Cd<sub>4</sub>SSe<sub>2</sub>Te (space group P3m1), (0001) biaxial strain, ε = +1.5% | PET-OMat-S (machine-learned potential) | E(ε) − E(0) 3.153 meV per atom | average in-plane normal stress (+ tensile, − compressive) 1.065 GPa
BaLa2TiO6 (space group R32) | LDA | cell volume per atom 16.8 Å3/atom
CsCoAlF6 (space group Imma) | PBE+U | cell length a 7.170 Å | lattice parameter b 7.360 Å | c-axis length 10.35 Å
Mg<sub>3</sub>YSi<sub>2</sub> (space group P6/mmm) | GGA-PBEsol | density of states within about 0.2 eV of the Fermi energy 0.462 states/eV per atom
Bi<sub>2</sub>Cs<sub>3</sub> (space group C2/c), ε = +1% along [100], all other strain components zero | MACE-MPA-0 (machine-learned potential) | E(ε) − E(0) 0.365 meV per atom | σ (uniaxial, tension positive) 0.214 GPa
h-BN (space group P63/mmc), -3% uniaxial strain along [1-100] | vdW-DF-C09 | E(ε) − E(0) 21.98 meV per atom | σ (uniaxial, tension positive) -27.41 GPa
SnVS<sub>4</sub> (space group Cmmm), external pressure of 1.5 GPa | SevenNet-0 (machine-learned potential) | cell volume per atom 20.7 Å3/atom
Au<sub>2</sub>Si (space group P6<sub>3</sub>/mmc) | AM05 (remark: doubtful: it includes the strain energy of another functional's geometry) | E<sub>f</sub> 0.15 eV atom⁻¹